Calculated properties

CCN(ads) → C2(ads) + N(ads) on CoAl(110) with mixed Al/Co termination
functional: rev-vdW-DF2
stretched C-N bond length in the TS geometry (bond breaking): 1.87 Å
TS imaginary mode frequency with a frozen slab (absolute value): 411 cm^-1
net QTAIM charge on the adsorbate in the transition state: -2.55 e
ZPE correction to the forward barrier: -0.07 eV

CH3N(CH2)CHO* → CH3NCHO* + CH2* on Cu(111)
functional: rev-vdW-DF2
stretched C-N bond length in the TS geometry (bond breaking): 2.04 Å
TS imaginary mode frequency with a frozen slab (absolute value): 358 cm^-1
net QTAIM charge on the adsorbate in the transition state: -0.66 e
ZPE correction to the forward barrier: -0.13 eV

the reaction CH3N(CH2)CH2CH2N(CH3)CH3* → CH3N(CH3)CH2CH2NCH3* + CH2* on Ni/Si-terminated NiSi(111)
functional: rev-vdW-DF2
stretched C-N bond length in the TS geometry (bond breaking): 2.17 Å
TS imaginary mode frequency with a frozen slab (absolute value): 326 cm^-1
net QTAIM charge on the adsorbate in the transition state: -1.14 e
ZPE correction to the forward barrier: -0.11 eV

the reaction CH2N* → CH2* + N* on N-terminated ε-TaN(10-11)
functional: rev-vdW-DF2
stretched C-N bond length in the TS geometry (bond breaking): 2.22 Å
TS imaginary mode frequency with a frozen slab (absolute value): 318 cm^-1
net QTAIM charge on the adsorbate in the transition state: -1.67 e
ZPE correction to the forward barrier: -0.07 eV

the reaction CH2NCH2* → CH2N* + CH2* on N/Ti-terminated TiN(100)
functional: rev-vdW-DF2
stretched C-N bond length in the TS geometry (bond breaking): 2.32 Å
TS imaginary mode frequency with a frozen slab (absolute value): 303 cm^-1
net QTAIM charge on the adsorbate in the transition state: -0.94 e
ZPE correction to the forward barrier: -0.15 eV

fragmentation of adsorbed CH3NH into CH3 and NH adspecies on Si-terminated TiSi2(111), Strukturbericht C54
functional: rev-vdW-DF2
stretched C-N bond length in the TS geometry (bond breaking): 2.08 Å
TS imaginary mode frequency with a frozen slab (absolute value): 606 cm^-1
net QTAIM charge on the adsorbate in the transition state: -1.05 e
ZPE correction to the forward barrier: -0.14 eV

elementary step CCN* + * → C2* + N* on θ-CuAl2(001) with Al termination
functional: rev-vdW-DF2
stretched C-N bond length in the TS geometry (bond breaking): 2.12 Å
TS imaginary mode frequency with a frozen slab (absolute value): 239 cm^-1
net QTAIM charge on the adsorbate in the transition state: -3.86 e
ZPE correction to the forward barrier: -0.08 eV

CH3CCN(CH3)CH3* dissociation into N(CH3)2* and CH3CC* on the Al/Ni-terminated NiAl(110) surface
functional: rev-vdW-DF2
stretched C-N bond length in the TS geometry (bond breaking): 2.24 Å
TS imaginary mode frequency with a frozen slab (absolute value): 147 cm^-1
net QTAIM charge on the adsorbate in the transition state: -1.68 e
ZPE correction to the forward barrier: -0.10 eV

CH2NH(ads) → CH2(ads) + NH(ads) on Al3Ta(110) with Al termination
functional: rev-vdW-DF2
stretched C-N bond length in the TS geometry (bond breaking): 2.20 Å
TS imaginary mode frequency with a frozen slab (absolute value): 383 cm^-1
net QTAIM charge on the adsorbate in the transition state: -1.89 e
ZPE correction to the forward barrier: -0.11 eV

the reaction CN* → C* + N* on Co/Si-terminated CoSi(100)
functional: rev-vdW-DF2
stretched C-N bond length in the TS geometry (bond breaking): 2.03 Å
TS imaginary mode frequency with a frozen slab (absolute value): 361 cm^-1
net QTAIM charge on the adsorbate in the transition state: -2.37 e
ZPE correction to the forward barrier: -0.07 eV

dissociation of adsorbed CH3C(CH2)(CH3)N into CH3C(CH2)CH3* and N* on Si-terminated t-MoSi2(112) (tetragonal)
functional: rev-vdW-DF2
stretched C-N bond length in the TS geometry (bond breaking): 2.62 Å
TS imaginary mode frequency with a frozen slab (absolute value): 44 cm^-1
net QTAIM charge on the adsorbate in the transition state: -2.04 e
ZPE correction to the forward barrier: -0.08 eV

CH3N(ads) → CH3(ads) + N(ads) on Si-terminated Mo3Si(110)
functional: rev-vdW-DF2
stretched C-N bond length in the TS geometry (bond breaking): 2.02 Å
TS imaginary mode frequency with a frozen slab (absolute value): 604 cm^-1
net QTAIM charge on the adsorbate in the transition state: -1.42 e
ZPE correction to the forward barrier: -0.12 eV

CH2N(ads) → CH2(ads) + N(ads) on Si-terminated NbSi2(10-12)
functional: rev-vdW-DF2
stretched C-N bond length in the TS geometry (bond breaking): 1.92 Å
TS imaginary mode frequency with a frozen slab (absolute value): 507 cm^-1
net QTAIM charge on the adsorbate in the transition state: -1.99 e
ZPE correction to the forward barrier: -0.07 eV

surface reaction HCN_ads → CH_ads + N_ads on HfN(100) terminated by both Hf and N atoms
functional: rev-vdW-DF2
remark: the program warned about an electronic state; a much lower path may exist
stretched C-N bond length in the TS geometry (bond breaking): 2.27 Å
TS imaginary mode frequency with a frozen slab (absolute value): 233 cm^-1
net QTAIM charge on the adsorbate in the transition state: -1.49 e
ZPE correction to the forward barrier: -0.04 eV

CNC(CH3)NC* → CH3CNC* + CN* on Ru(10-15)
functional: rev-vdW-DF2
stretched C-N bond length in the TS geometry (bond breaking): 1.90 Å
TS imaginary mode frequency with a frozen slab (absolute value): 426 cm^-1
net QTAIM charge on the adsorbate in the transition state: -1.39 e
ZPE correction to the forward barrier: -0.06 eV

CH2NH* dissociation into CH2* and NH* on the Al/Ir-terminated IrAl(110) surface
functional: rev-vdW-DF2
stretched C-N bond length in the TS geometry (bond breaking): 2.17 Å
TS imaginary mode frequency with a frozen slab (absolute value): 285 cm^-1
net QTAIM charge on the adsorbate in the transition state: -1.26 e
ZPE correction to the forward barrier: -0.10 eV

CH2N(ads) → CH2(ads) + N(ads) on HfSi(210) (Si termination, b < c < a setting)
functional: rev-vdW-DF2
stretched C-N bond length in the TS geometry (bond breaking): 2.02 Å
TS imaginary mode frequency with a frozen slab (absolute value): 560 cm^-1
net QTAIM charge on the adsorbate in the transition state: -2.10 e
ZPE correction to the forward barrier: -0.11 eV

the reaction CHNH* → CH* + NH* on Si-terminated CoSi2(111)
functional: rev-vdW-DF2
stretched C-N bond length in the TS geometry (bond breaking): 2.27 Å
TS imaginary mode frequency with a frozen slab (absolute value): 234 cm^-1
net QTAIM charge on the adsorbate in the transition state: -1.86 e
ZPE correction to the forward barrier: -0.11 eV

the reaction CH3NH2* → CH3* + NH2* on Mo(111)
functional: rev-vdW-DF2
stretched C-N bond length in the TS geometry (bond breaking): 1.92 Å
TS imaginary mode frequency with a frozen slab (absolute value): 636 cm^-1
net QTAIM charge on the adsorbate in the transition state: -0.25 e
ZPE correction to the forward barrier: -0.16 eV

the reaction CH3NH2* → CH3* + NH2* on Ni-terminated δ-Ni2Si(100) (axes b < a < c)
functional: rev-vdW-DF2
stretched C-N bond length in the TS geometry (bond breaking): 1.91 Å
TS imaginary mode frequency with a frozen slab (absolute value): 571 cm^-1
net QTAIM charge on the adsorbate in the transition state: -0.05 e
ZPE correction to the forward barrier: -0.13 eV

loss of a C atom from CNH2* to the Si-terminated TaSi2(10-12) surface, leaving NH2* + C*
functional: rev-vdW-DF2
stretched C-N bond length in the TS geometry (bond breaking): 2.15 Å
TS imaginary mode frequency with a frozen slab (absolute value): 370 cm^-1
net QTAIM charge on the adsorbate in the transition state: -2.26 e
ZPE correction to the forward barrier: -0.08 eV

CH2N(ads) → CH2(ads) + N(ads) on Al-terminated Al3Ti(110)
functional: rev-vdW-DF2
stretched C-N bond length in the TS geometry (bond breaking): 2.00 Å
TS imaginary mode frequency with a frozen slab (absolute value): 484 cm^-1
net QTAIM charge on the adsorbate in the transition state: -2.74 e
ZPE correction to the forward barrier: -0.11 eV

elementary step CNH* → NH* + C* on the Ru/Si-terminated (110) surface of RuSi in the CsCl structure
functional: rev-vdW-DF2
stretched C-N bond length in the TS geometry (bond breaking): 2.00 Å
TS imaginary mode frequency with a frozen slab (absolute value): 408 cm^-1
net QTAIM charge on the adsorbate in the transition state: -1.94 e
ZPE correction to the forward barrier: -0.02 eV

CH3N* dissociation to CH3* + N* on the (110) face of the γ phase of TiAl, Al-terminated
functional: rev-vdW-DF2
stretched C-N bond length in the TS geometry (bond breaking): 2.01 Å
TS imaginary mode frequency with a frozen slab (absolute value): 638 cm^-1
net QTAIM charge on the adsorbate in the transition state: -1.92 e
ZPE correction to the forward barrier: -0.09 eV

dissociation of adsorbed CCN into C2* and N* on Si-terminated t-WSi2(112) (tetragonal)
functional: rev-vdW-DF2
remark: a much lower path may exist
stretched C-N bond length in the TS geometry (bond breaking): 2.07 Å
TS imaginary mode frequency with a frozen slab (absolute value): 251 cm^-1
net QTAIM charge on the adsorbate in the transition state: -4.16 e
ZPE correction to the forward barrier: -0.06 eV

decomposition of surface-bound CCN to surface-bound C2 and nitrogen adatom on Ir(211)
functional: rev-vdW-DF2
stretched C-N bond length in the TS geometry (bond breaking): 2.11 Å
TS imaginary mode frequency with a frozen slab (absolute value): 367 cm^-1
net QTAIM charge on the adsorbate in the transition state: -1.15 e
ZPE correction to the forward barrier: -0.07 eV

loss of a C atom from CNH2* to the Al-terminated RuAl(100) surface, leaving NH2* + C*
functional: rev-vdW-DF2
stretched C-N bond length in the TS geometry (bond breaking): 2.21 Å
TS imaginary mode frequency with a frozen slab (absolute value): 233 cm^-1
net QTAIM charge on the adsorbate in the transition state: -2.22 e
ZPE correction to the forward barrier: -0.09 eV

CNH2(a) → NH2(a) + C(a) on the rhodium (111) surface
functional: rev-vdW-DF2
stretched C-N bond length in the TS geometry (bond breaking): 2.17 Å
TS imaginary mode frequency with a frozen slab (absolute value): 325 cm^-1
net QTAIM charge on the adsorbate in the transition state: -0.49 e
ZPE correction to the forward barrier: -0.05 eV